DFT results

formula, space group, system, method, remark, result
the reaction TiCl* → Ti* + Cl* on Si-terminated C54-TiSi2(111), -, -, rev-vdW-DF2, -, "d(Ti–Cl) at the transition state for the bond being cleaved 3.52 angstrom; imaginary frequency of the transition state (magnitude, rigid slab) 105 cm⁻¹; net adsorbate charge at the transition state from Bader analysis 0.35 e; ΔZPE‡ (forward) -0.01 eV"
HF₂⁻-mediated Si–N bond scission in the SiCN model cluster Si(NH₂)₃-N(CH₃)SiH₃ in water, -, "associative pathway, 3 additional explicit waters, etchant concentration 1 mol/L", ωB97M-V/SMD//B3LYP-D4, this method missed its lab check, "G(reactant complex) − G(separated reactants) at 25 °C 20.8 kJ/mol; Gibbs free energy change at 25 °C from the separated reactants to transition state 1 (Si-F bond-forming step) 37.7 kJ/mol; G_rel of the 1st intermediate (adduct, T = 25 °C, referenced to separated reactants) -19.2 kJ/mol; Gibbs free energy of the second intermediate (adduct) relative to the separated reactants at 25 °C 43.3 kJ/mol; ΔG(INT3, adduct) vs. separated reactants at 25 °C -3.4 kJ/mol; Gibbs free energy of the fourth transition state (Si-N bond cleavage) relative to the separated reactants at 25 °C 13.9 kJ/mol"
SrCu2Si2, I4/mmm, -, r2SCAN + spin-orbit coupling, not checked against measurements, "ρ₀λ product along a (constant mean free path approximation) 14.0 ×10⁻¹⁶ Ω m²; resistivity–mean free path product for transport along c, constant-λ approximation 10.3 ×10⁻¹⁶ Ω m²; direction-averaged ρ₀λ product (constant mean free path approximation) 12.5 ×10⁻¹⁶ Ω m²"
wurtzite AlN, -, "bismuth at the aluminum position, defect charge +2, concentration 1e20 cm⁻³, carrier-phonon scattering not included", HSE06 (partly with r2SCAN force constants) + T-matrix and Boltzmann transport, "the same calculation in r2SCAN missed its lab check on dopants that give free carriers; the defect's scattering is probably a little low; from a small supercell, whose images affect the defect strongly", phonon thermal conductivity normal to the c-axis at 300 K 103 W/mK; lattice contribution to the thermal conductivity in the c direction at 300 K 108 W/mK
OH-terminated m-ZrO₂(001) (7.5 bridging OH nm⁻²), -, "Cl atom (in ClMoO2; bonded to Mo; accepting an H bond from O) of the adsorbed product of the step O-H* + MoO2Cl2 → O-MoO2Cl* + HCl, areal coverage of 0.93 per square nanometer", r2SCAN ΔSCF on r2SCAN+rVV10 geometries, "its lab check passed, but had no case like this; the product may have lower forms", binding energy Eb of the chlorine 2p3/2 level with respect to the vacuum level of the surface without adsorbates (calibrated to one measured line) 203.51 eV
CCHCHCHC(ads) → CHCHCHC(ads) + C(ads) on Ir(111), -, -, harmonic transition-state theory on r2SCAN+rVV10//rev-vdW-DF2, the same calculation in rev-vdW-DF2 missed its lab check on barriers, "decadic logarithm of the forward rate coefficient in s⁻¹ at 200 °C -4.8; decadic logarithm of the forward rate coefficient in s⁻¹ at 300 °C -1.8; decadic logarithm of the forward rate coefficient in s⁻¹ at 400 °C 0.3; log10 of the reverse rate coefficient in s⁻¹ per surface site at 300 °C, for unit coverages of the reacting species 2.5"
the gas-phase dissociative electron attachment e⁻ + SiH3Br → SiH3 + Br⁻, -, -, CCSD(T)//ωB97X-D3(BJ), not checked against measurements, reaction threshold energy from thermochemistry at 0 K 0.61 eV
one K atom on free-standing graphene bearing a double vacancy with 4 rim substitutions alternating between N and O, -, -, r2SCAN+rVV10, not checked against measurements; the top is a crossing of two electronic states, activation energy for penetration of the sheet from the site where it lands 4.14 eV
InGaZnO₄, #10, "migration of the lithium interstitial, with its cations ordered, path: the lowest for long-range travel along one line, charge +1", r2SCAN, a rival form or path lies close; not checked against measurements, "ΔP_min, lowest principal value of the transition-state elastic dipole tensor less the orientational average of the ground-state one (P > 0 for expansion) -1.4 eV; second-largest eigenvalue of the migration dipole tensor P_sad − ⟨Pgs⟩, ground state averaged over its orientations, positive sign for dilation 3.8 eV; maximum eigenvalue of the elastic dipole difference P_saddle − ⟨Pgs⟩, with ⟨ ⟩ the average over orientations (positive = expansive) 5.6 eV"
"gaseous (N,N'-diisopropylacetamidinato)copper dimer ([Cu(iPr-amd)]2)", -, "C atom (bonded to 2 N and C; one of 2 alike), free gas-phase molecule", PBEsol ΔSCF on r2SCAN+rVV10 geometries, "its lab check passed, but lacked some of these elements", "EB(C 1s) (E_vac = 0, calibrated to one experimental line) 291.32 eV; carbon 1s core-electron binding energy shift (ΔCEBE) from C bonded to 4 H in gaseous CH₄ 0.48 eV"
C, Fd-3m, "Ni on C's site, charge +1, 1 unpaired electron, no free-carrier scattering", HSE06 (partly with r2SCAN force constants) + T-matrix and Boltzmann transport, "the same calculation in r2SCAN missed its lab check on dopants that give free carriers; leaves out scattering by the defect's spin or reorientation; rough, as its spin state depends on the k-points; rough, as a distortion around the defect is nearly unstable", "lattice thermal conductivity κL (300 K, 1e17 defects/cm³) 2550 W/mK; 300 K lattice thermal conductivity at a defect density of 1E18 cm-3 2230 W/mK; lattice thermal conductivity (LTC) with 1 × 10^19 defects/cm^3 at T = 300 K 1280 W/mK; κ_latt(300 K) at a defect concentration of 1×10²⁰ cm⁻³ 318 W/mK; phonon heat conductivity for 1 × 10²¹ defects per cubic centimeter at 300 K 47.5 W/mK"
"P21/c-phase ZrO₂ doped with niobium (12.5% of cation sites), charge-balanced by cation vacancies (3.12% of cation sites)", -, "zero external stress, random alloy modelled by one Zr₂₇Nb₄O₆₄ SQS", HSE06, not checked against measurements, ⟨ε∞⟩ 4.60
a-Al₂O₃ (7.2 OH/nm²), -, "surface O atom (bonded to Al, and to C of the adsorbate; accepting an H bond from O; 0.7 Å below the adsorbate-free surface's top heavy atom) beside reacted MeCHO (bonded to the surface, from which H2O came loose), areal coverage of 0.90 per square nanometer", r2SCAN ΔSCF on r2SCAN+rVV10 geometries, "one small patch, and a learned potential made the glass; the surface is metastable, as it has a lower form; other products may be lower", binding energy Eb of the oxygen 1s level with respect to the vacuum level of the surface without adsorbates (calibrated to one measured line) 536.41 eV; O 1s CLS relative to the substrate component 0.38 eV; O 1s initial-state shift vs. the substrate line -0.03 eV; final-state (screening) contribution to the O 1s binding energy shift from the substrate line 0.41 eV
amorphous Ga2O3, -, "Ga atom (neighbours O at 1.85, 1.89 and 1.98 Å; nearest metal Ga at 3.14 Å; 2.42 Å from the defect) with the most spin in its sphere at an O vacancy holding one H (charge 0; as H on metal; the missing O was bonded to 3 Ga; nearest metals Ga at 2.2 Å, Ga at 2.4 Å, Ga at 2.6 Å, Ga at 3.1 Å and Ga at 3.3 Å)", r2SCAN, a learned potential made the glass; this form is never the stable one in HSE06, s-projected atomic spin population (PAW sphere) 0.230 electrons; p-electron spin moment of the atom within its PAW sphere 0.144 electrons; on-site d spin population (PAW sphere) -0.004 electrons
beta-Si₃N₄, -, "osmium at the silicon position, overall spin moment 1 μB when the defect charge is -1, 0 μB when it is -2, metastable arrangement when it is -2", r2SCAN, one charge is never the lowest (negative U); a lower electronic state was found, configuration-coordinate difference ΔQ between the q = -1 and q = -2 equilibrium geometries 2.57 amu^½ Å; largest atomic displacement between the -1 and -2 charge states 0.15 angstrom
gaseous FeF(CO), -, name: carbonylfluoroiron, ωB97M-V//ωB97X-D3(BJ), "not a one-electron transition, so may not be a spectrum's first strong band", "Fe(3d) character of the hole left by vertical ionisation 75 %; C(2p) character of the hole left by vertical ionisation 10 %; O(2p) character of the hole left by vertical ionisation 8 %; F(2p) character of the hole left by vertical ionisation 5 %; r_rms (ionized orbital, vertical ionization) 1.3 angstrom"
Rh(cyclo[C(CHCH₃)CHCHCHCH])(ads) on rhodium (111), -, -, r2SCAN+rVV10//rev-vdW-DF2, the same calculation in rev-vdW-DF2 missed its lab check; the slab's lower magnetic state isn't used, "E_form (ref. Rh(s), CH₄(g), H₂(g)) 6.78 eV"
an isolated pair of neutral Al and As atoms, -, "lowest electronic state found, head-on collision, by centre-of-mass energy", scalar-relativistic PBE0, not checked against measurements, closest-approach distance at 1 eV 1.765 angstrom; closest-approach distance at 3 eV 1.657 angstrom; closest-approach distance at 10 eV 1.457 angstrom; closest-approach distance at 30 eV 1.206 angstrom; closest-approach distance at 100 eV 0.913 angstrom; closest-approach distance at 300 eV 0.692 angstrom
one additional O atom incorporated in an amorphous Ru₇₀Ta₃₀ matrix, -, "in one cell, at the most stable site, with nearby atoms Ta 2.10, Ta 2.16, Ta 2.16, Ta 2.18, Ru 2.28 Å away, without zero-point energy", RPBE on rescaled r2SCAN geometries, "not checked against measurements; a most stable site has a host atom moved to another place, and a lower one may have been missed; a learned potential made the glass", energy of solution per solute atom at the most favorable site with respect to gas-phase triplet O₂ -2.21 eV
a-InGaO (In:Ga = 3:1), -, "Ga atom (bonded to 4 O; 3.30 Å from the defect) at an O vacancy holding one H (charge -1; as H on metal; the missing O was bonded to 2 In and 2 Ga; nearest metals Ga at 2.0 Å, In at 2.2 Å, In at 2.4 Å, Ga at 2.5 Å and Ga at 3.3 Å)", r2SCAN, "such values missed their lab check; a learned potential made the glass; it may ionize in a larger cell; metals trap two of the electrons, and in HSE06 such forms are almost never as stable as charge +1; includes a lasting rearrangement of the glass", C_Q(⁷¹Ga) 8.6 MHz; quadrupolar asymmetry parameter ηQ 0.82
CH₃CH(CH₃)CH₂C(CH₃)CH₃* on Ru(101̄5), -, -, r2SCAN+rVV10//rev-vdW-DF2, the same calculation in rev-vdW-DF2 missed its lab check, "E_f (vs. CH₄(g), H₂(g)) 3.31 eV"
hexagonal BN, -, interstitial oxygen atom, DD-RSH-CAM, a further charge may be stable; a lower state may be missing; this method missed its lab check, "maximum stable charge state, q_max 0.00 e; lowest value of q among the stable charge states -2 e"
bare InP(110), -, "surface P atom (bonded to 3 In, and to Mo of the adsorbate; 0.4 Å below the adsorbate-free surface's top heavy atom) beside the adsorbed product of the step MoO2Cl2 → MoO2Cl* + Cl*, coverage 0.68 per nm²", r2SCAN+rVV10, the product may have lower forms, minimum P–In bond length 2.61 angstrom; max. P-In bond distance 2.73 angstrom; P(surface)-Mo(adsorbate) bond distance 2.35 angstrom
zinc blende AlN with B on 12.5% of the cation sites, -, "stress-free, one quasi-random Al42B6N48 cell", r2SCAN+rVV10, -, effective coordination number of aluminum 4.0; average length of bonds to Al 1.881 angstrom; effective coordination number of boron 3.9; average length of bonds to B 1.658 angstrom; effective coordination number of nitrogen 3.8; average length of bonds to N 1.834 angstrom